Simulation summary

crystal & space group & system & theory & remark & result \\
\hline
BaBiS2F & P4/nmm & - & r2SCAN & - & calculated bandgap energy 1.11 eV \\
Fr4ZnP2 & R-3m, #166 & neutral P antisite on the Zn site (P_Zn), 28 atoms per supercell & DD-RSH-CAM & - & net μ_spin per cell 3 μ_B; largest local magnetic moment (spin contribution) 0.399 μ_B \\
NbCoP & Pnma, #62 & (010)-oriented surface, thickness t = 3.6 Å & HSE06 & - & near-Fermi-level density of states (DOS, window half-width ≈ 0.2 eV) 0.343 states/eV per atom \\
HgCN2 & P21/c & Bi substituting for Hg, 1 in 8 & rVV10 & doubtful & substitutional energy -0.24 eV \\
AuAgBiSe3 & P2_1/m, #11 & neutral vacant Ag site (Vac_Ag), 24-atom cell, chemical potentials of the pure elements & HSE06 & doubtful: it includes the strain energy of another functional's geometry & energy of formation -0.14 eV \\
LaIrIn2 & Cmcm & (001) surface, 8.1 Å film & HSE06 & doubtful: it includes the strain energy of another functional's geometry & E_surf 1.18 J/m^2 \\
MnFeAl2 & Cmcm, #63 & - & PBEsol & - & cell parameter a 5.902 angstrom; length of lattice vector b 5.589 angstrom; lattice constant c 5.828 angstrom \\
CaIn2Bi2 & P6_3/mmc, #194 & (10-10)-oriented surface, thickness t = 8.0 Å & PET-OMAD-S (machine-learned potential) & - & E_surf 0.59 J/m^2 \\
ScHf2ZrN4 & P2/m, #10 & neutral vacant N site (Vac_N) (next to 3 Hf, 1 Sc and 2 Zr), 32 atoms per supercell & HSEsol & - & near-Fermi-level density of states (DOS, window half-width ≈ 0.4 eV) 0.229 states/eV per atom \\
Ni2SnSb & P-6m2, #187 & - & OFR2 & - & near-Fermi-level density of states (DOS, window half-width ≈ 0.2 eV) 0.504 states/eV per atom; mean Fermi speed 6.420 10⁵ m/s \\
Ba3Ca3As2P4 & P-62m, #189 & neutral O interstitial (O_i), 36-atom cell, chemical potentials of the pure elements & r2SCAN & - & energy of formation -3.44 eV \\
Ag2Ga2Se3Te & C2, #5 & Se-site Sb (Sb_Se) (site 1 of 2), 1 of 12 replaced & HSE06 & doubtful & net μ_spin per cell 1 μ_B; largest local magnetic moment (spin contribution) 0.256 μ_B \\
NaFeF3 (sodium iron trifluoride) & Pnma, #62 & (001)-oriented surface, thickness t = 8.1 Å & SevenNet-l3i5 (machine-learned potential) & - & E_surf 0.43 J/m^2 \\
BaSrCo4P8 & P4/mmm, #123 & - & MACE-MPA-0 (machine-learned potential) & - & E_form -0.61 eV/atom \\
RhPt4Cu7 & P-3m1, #164 & Pt-site Ag (Ag_Pt) (site 1 of 2), 25% Ag doping & r2SCAN & - & cell parameter a 2.693 angstrom; lattice constant c 25.46 angstrom; mean dopant-site bond length (CN = 12) 2.713 angstrom; relative variation of the volume per atom 0.977 % \\
Ti2RuNiSb2 & I-42d, #122 & (110)-oriented surface, thickness t = 6.3 Å & HISS & - & electron affinity χ 3.81 eV \\
Ca2RhPd3Ge4 & P-4m2, #115 & - & r2SCAN & - & near-Fermi-level density of states (DOS, window half-width ≈ 0.4 eV) 0.428 states/eV per atom \\
Cs2IrOCl5 & Cmcm, #63 & - & HSE06 & - & cell parameter a 7.210 angstrom; length of lattice vector b 17.15 angstrom; lattice constant c 8.769 angstrom; ρ_calc 3.990 g/cm^3; mean NN distance 2.506 angstrom; shortest interatomic contact 1.762 angstrom \\
Ta3NbV6Si6 & Amm2, #38 & vanadium-site Pb (Pb_V) (14-fold site), 16.7% Pb doping & PBEsol & - & near-Fermi-level density of states (DOS, window half-width ≈ 0.4 eV) 0.719 states/eV per atom \\
NiBiSe & - & (001)-oriented film, roughly 9 angstroms thick & PBEsol & - & cell parameter a 6.148 angstrom; length of lattice vector b 6.148 angstrom; mean NN distance 2.439 angstrom; thickness between the outermost atoms 7.710 angstrom \\
Nb3Mo3PtAl & R3, #146 & neutral vacant Pt site (Vac_Pt), 32 atoms per supercell & PBEsol & - & near-Fermi-level density of states (DOS, window half-width ≈ 0.4 eV) 0.992 states/eV per atom \\
YNb2Fe2 & I4/mmm & neutral Fe vacancy, 25-atom cell, from the pure elements & PBEsol & - & energy of formation 2.42 eV \\
Sc3GeN2 & P6_3/mmc, #194 & neutral vacant Sc site (Vac_Sc) (3-fold site), 36-atom cell, chemical potentials of the pure elements & PET-OMat-S (machine-learned potential) & - & energy of formation 3.70 eV \\
Cd3STe2 & P1, #1 & Te-site As (As_Te) (site 1 of 4), 1 of 8 replaced & PBEsol+D3(BJ) & doubtful: it includes the strain energy of another functional's geometry & substitutional energy 1.06 eV \\
GdSeO3Cl & Pnma, #62 & O-site F (F_O) (2-fold site), 1 of 12 replaced & rMS-RPBEl & doubtful: it includes the strain energy of another functional's geometry & substitutional energy -0.16 eV \\
In3Al4P6As & Cm, #8 & Al-site B (B_Al) (site 3 of 4), 1 of 12 replaced & PBEsol & - & calculated width of the largest electronic gap close to EF 1.264 eV; calculated HOMO-LUMO gap 1.264 eV \\
BeSnSb2 & I-42d, #122 & (110)-oriented surface, thickness t = 14.9 Å & v2-sregTM & - & ionisation energy 4.66 eV \\
CoSe2 & P-3m1 & sheet, 1 layer & LDA & - & energy of cleavage 0.70 J/m^2 \\
Fe5Co3B4 & Cm, #8 & neutral vacant Co site (Vac_Co) (next to 4 B, 4 Co and 7 Fe), 36-atom cell, chemical potentials of the pure elements & r²SCAN+rVV10 & doubtful: it includes the strain energy of another functional's geometry & energy of formation 2.04 eV \\
V8Al4CN3 & P-3m1 & - & r2SCAN & - & cell parameter a 2.851 angstrom; lattice constant c 26.29 angstrom \\
ErIr2Si2 & I4/mmm, #139 & Ir-site Rh (Rh_Ir), 25% Rh doping & TASK & - & near-Fermi-level density of states (DOS, window half-width ≈ 0.4 eV) 0.705 states/eV per atom; spin polarisation of the electronic states near the Fermi level -59.88 %; net μ_spin per cell 5.49 μ_B; largest local magnetic moment (spin contribution) 2.689 μ_B \\
TaPd & P4/mmm, #123 & (110)-oriented surface, thickness t = 3.9 Å & HSE06 & - & near-Fermi-level density of states (DOS, window half-width ≈ 0.2 eV) 0.695 states/eV per atom \\